DFT-HSE06 run on WAs (space group Cmcm), -3% biaxial strain in the (001) plane finished: calculated band gap = 0.00 eV
PET-MAD-S 1.6 (machine-learned potential) run on orthorhombic Al3AsSb2 (space group #63), under uniaxial strain of +2.4% in the [001] direction, other dimensions fixed finished: strain energy = 3.821 meV atom⁻¹, uniaxial normal stress (compression negative) = 2.327 GPa
DFT-r2SCAN run on orthorhombic barium gallate (space group #62) finished: volume = 12.5 Å³/atom
CHGNet 0.3.0 (machine-learned potential) run on hexagonal Co3Rh (space group #187), +0.5% [0001] uniaxial strain finished: strain energy = 0.219 meV atom⁻¹, uniaxial normal stress (compression negative) = 1.234 GPa
DFT-PBEsol run on tetragonal P4W5 (space group #87) finished: mean density of states in a window of roughly ±0.2 eV centred on E_F = 0.332 states/eV per atom
DFT (LDA) run on rhombohedral Fe3N2 (space group #167), parallel (FM) spin order finished: mean density of states in a window of roughly ±0.2 eV centred on E_F = 1.082 states/eV per atom, spin polarization near the Fermi level = -23.25 %, maximum local spin moment = 0.215 μB
DFT-PBEsol run on Ge2SnTiO6 (space group Fm-3m) finished: volume = 12.1 Å³/atom
DFT-PBEsol run on rhombohedral Al5In2P5Sb2 (space group #160) finished: calculated band gap = 0.16 eV
DFT-r2SCAN run on La2ScInO6 (space group P21/c), at 3 GPa finished: average electron effective mass = 0.65 m_0
HSE06+D3(BJ) run on triclinic C5H8BrIN2OS (space group #2) finished: calculated direct band gap = 3.565 eV
HSE06+D3 run on monoclinic C28H10F8Se4 (space group #14) finished: calculated band gap = 2.11 eV
DFT-HSE06 run on MgAl (space group C2/m) (remark: doubtful: it includes the strain energy of another functional's geometry) finished: formation energy per atom = 0.01 eV atom⁻¹
DFT-PBEsol run on orthorhombic Hf3N8Ta5 (space group #38) finished: bulk modulus B_0 = 328 GPa
PBEsol+SOC run on tetragonal Au4Nb (space group #139) finished: mean density of states in a window of roughly ±0.2 eV centred on E_F = 0.486 states/eV per atom
DD-PBE0 run on orthorhombic Al2O5Sn (space group #58) finished: calculated direct band gap = 5.711 eV
M06-HF run on rhombohedral La2MgO6Zr (space group #148), +1.5% biaxial strain parallel to (0001), zero out-of-plane strain finished: threshold energy for strong absorption (10 per micrometer) = 13.30 eV, power reflection coefficient at 589 nm = 6.576 %, index of refraction at 589 nm = 1.690, extinction coefficient k at 589 nm = 0.000, index of refraction at 193 nm = 1.760, extinction coefficient k at 193 nm = 0.000